Computed values

Formula	System	Method	Remark	Result
substitutional Si_Hf defect at the (010) 180° domain wall of Pca2_1 HfO₂	tetragonal order reversed and polar layers in registry across the DW (local Pbca structure), defect charge 0, site (0, 0, 0) of the nonpolar reference cell, 1 defect/106 Å² of DW, DW propagation by O displacement across the cation plane	r2SCAN+rVV10	not checked against measurements	domain-wall step barrier through the defect, easier direction 1.004 eV; energy barrier for the domain wall to step through the defect in the harder direction 1.423 eV; highest overall energy barrier for domain-wall motion past the defect in the easier direction 1.863 eV; Ea for domain-wall motion past the defect (overall, hard direction) 1.870 eV; domain-wall propagation barrier in the absence of the defect, at equal wall area 1.570 eV
clean AlN(101̄0) with adsorbed SiH₄	adsorbed without dissociation, 1.08/nm²	rev-vdW-DF2//r2SCAN+rVV10	not checked against measurements; at best metastable, as a reacted form is lower in r2SCAN+rVV10	Ead (negative values indicate attraction to the surface) -0.53 eV
reaction Ti(CH3NCH2)(N(CH3)2)Cl2* → Ti(N(CH3)2)Cl2* + CH3NCH2* on N/Ti-terminated TiN(100)	-	harmonic transition-state theory on r2SCAN+rVV10//rev-vdW-DF2	the same calculation in rev-vdW-DF2 missed its lab check on barriers	log10(kf/s⁻¹) at 200 °C 0.3; log10(kf/s⁻¹) at 300 °C 2.7; log10(kf/s⁻¹) at 400 °C 4.3; log10(k_rev/s⁻¹) at 300 °C, per site at unit coverages 12.7
pristine Mo(110)	N atom (in C10H24MoN3; bonded to C and Mo, and to 2 Mo of the surface; one of 2 alike) of reacted Mo(NtBu)2(NMe2)2 (split into C10H24MoN3 (on Mo) and C2H6N (on Mo)), 0.65 nm⁻² coverage	RPBE ΔSCF on r2SCAN+rVV10 geometries	not checked against measurements; other products may be lower	core-level N 1s binding-energy shift (relative to N bonded to C and Mo in gaseous Mo(NtBu)2(NMe2)2, after adding the adsorbate-free surface's work function) 0.11 eV